DFT results

* F segregant at the coincidence interface between Rh(111) and β-Si3N4(0001), lowest-energy interstitial site, 1 solute per 1.56 nm², 25:3 surface-cell coincidence, twist 30°, Si3N4 strain 2% and 2%: DFT-r2SCAN (remark: not checked against measurements; an idealized interface, with no sites tried inside the Si3N4) segregation energy ΔE_seg from a bulk Rh substitutional site (negative if bound) -2.85 eV
* amorphous indium gallium zinc oxide with an atomic ratio of In:Ga:Zn = 1:1:4, O atom (bonded to 4 Zn; 3.47 Å from the defect) at an O vacancy (charge 0; the missing O was bonded to 4 Zn; nearest metals Zn at 1.5 Å, Zn at 1.8 Å, Zn at 1.9 Å, Zn at 3.2 Å and Zn at 3.3 Å): LAK on r2SCAN geometries (remark: such values missed their lab check; a learned potential made the glass; the sign means little, as η is near 1) C_Q(¹⁷O) -1.13 MHz
* amorphous In-Ga-Zn oxide (In:Ga:Zn = 1:3:6), O atom (bonded to 1 In and 2 Ga; 3.55 Å from the defect) at interstitial H (charge -1; as a hydroxyl; nearest metals Zn at 2.4 Å, Zn at 2.5 Å, Ga at 2.8 Å, Ga at 2.9 Å and Zn at 2.9 Å): DFT-r2SCAN (remark: not checked against measurements; a learned potential made the glass; it may ionize in a larger cell; metals trap two of the electrons, and in HSE06 such forms are almost never as stable as charge +1; without the cell's charged background, about 0.2 eV higher per unit of positive charge; with the core hole its sign may differ) initial-state O 1s core-level binding energy shift relative to the O average in the defect-free film 0.42 eV, O 1s binding energy shift without final-state effects, relative to the same atom in the absence of the defect -0.40 eV
* monoclinic (P21/c) Hf0.5Zr0.5O2 with Y on 6.25% of cation sites and F on 3.12% of anion sites, fully relaxed, single Hf15Zr15Y2O62F2 SQS: DFT (LDA) mean static dielectric constant at fixed strain 18.0, smallest principal component of the clamped static dielectric tensor 15.1, intermediate principal value of the clamped static dielectric tensor 18.6, largest principal low-frequency dielectric constant, clamped (fixed strain) 20.3